Formula; Symmetry; Case; Functional; Remark; Result
SO2; P42/mbc; -; GAM; -; median energy of the optical transitions 8.342 eV
BiSbO4; Cmmm; -; DD-r²SCANH; -; median energy of the optical transitions 7.928 eV
CaSiF6; R-3; -; DFT (r2SCAN); doubtful: it relaxed to a cell whose proportions differ from the given one's by over 8%; median energy of the optical transitions 18.30 eV
β-AgAlO2; -; +1% biaxial strain in (001), no Poisson relaxation; DFT (PBEsol); -; "median energy of the optical transitions 7.107 eV; energy relative to the unstrained cell 1.602 meV/atom; mean in-plane stress, positive in tension 2.362 GPa"
Ca4TeSF4; Cmmm; uniaxial [010] strain of +2.4%, laterally clamped; DFT (PBEsol); -; "median energy of the optical transitions 5.580 eV; energy relative to the unstrained cell 3.103 meV/atom; uniaxial stress, positive in tension 2.663 GPa"
Ba2Sr4TiO8; I4/mmm; -; DFT (PBEsol); -; median energy of the optical transitions 7.944 eV
LaLuTa2N4O2; Fmm2; -; DFT (r2SCAN); -; median energy of the optical transitions 5.120 eV
Sr2Ca2Bi2Se; I4/mmm; under 1 GPa pressure; DFT (r2SCAN); -; median energy of the optical transitions 3.180 eV
CdZnSnO4; P2/m; -; mBJ; -; median energy of the optical transitions 10.37 eV
LaAlSe2; Cm; at 1.5 GPa; G0W0+BSE; -; median energy of the optical transitions 3.505 eV
Cs3TlF6; I4/mmm; -; DFT (PBEsol); -; median energy of the optical transitions 12.30 eV
Ag3Zn2F7; I4/mmm; under 16 GPa pressure; DFT (r2SCAN); -; median energy of the optical transitions 11.35 eV
Bi2InO4F; C2/m; +1.6% biaxial strain in the (001) plane, other dimensions held; DFT (PBEsol); -; "median energy of the optical transitions 5.921 eV; energy relative to the unstrained cell 4.283 meV/atom; mean in-plane stress, positive in tension 3.696 GPa"
CSe; Pnma; under 0.5 GPa pressure; mBJ; -; median energy of the optical transitions 5.457 eV
MgPb3Se2Te2; Cmm2; -; mBJ; -; median energy of the optical transitions 3.092 eV
SnGeIn2O5; P3m1; -; rev-vdW-DF2; -; median energy of the optical transitions 3.242 eV
KNbO3; Pm-3m; uniaxially strained by +3% along [001]; rSCAN; -; median energy of the optical transitions 5.399 eV
ordered W0.75Mo0.25O3; I4mm; -; DFT (PBEsol); -; median energy of the optical transitions 4.300 eV
Ba3Lu2Se6; I4/mmm; -; DFT (PBEsol); -; median energy of the optical transitions 4.871 eV
Sr3Sn2GeF18; R32; -; DFT (r2SCAN); -; median energy of the optical transitions 14.75 eV
Pb2YSbO6; Fm-3m; keeping the Ba2YSbO6 lattice; DFT (PBEsol); -; median energy of the optical transitions 5.572 eV
CaHF; P4/nmm; -; DFT (r2SCAN); -; "median energy of the optical transitions 9.635 eV; energy relative to the F-43m order -7.519 meV/atom"
SiCl4; C2/c; -; r²SCAN+D3(BJ); -; median energy of the optical transitions 11.13 eV
CsPbBr3; P4/mbm; -; revM11; -; median energy of the optical transitions 12.38 eV
Cs4BiAsO5; Cm; keeping the Cs4BiSbO5 lattice; DFT (PBEsol); -; median energy of the optical transitions 7.282 eV
CdSnMg2O4; Pmm2; -; rev-vdW-DF2; -; median energy of the optical transitions 4.237 eV
NaCaAs; F-43m; -; DFT (r2SCAN); -; median energy of the optical transitions 4.398 eV
spinel Ge3N4; -; -0.8% (110) biaxial strain; DFT (PBEsol); -; "median energy of the optical transitions 7.702 eV; energy relative to the unstrained cell 2.422 meV/atom; mean in-plane stress, positive in tension -4.561 GPa"
PbHfO3; R3c; -; TASK; -; median energy of the optical transitions 8.291 eV
AgZn2GaO4; Fmm2; -; MVS; -; median energy of the optical transitions 7.462 eV
Pb2SnHf3O9; Cmmm; -; mTASK; -; median energy of the optical transitions 7.713 eV
Ag2HgSnS2Se2; Fmm2; -; B3PW91; doubtful; median energy of the optical transitions 5.059 eV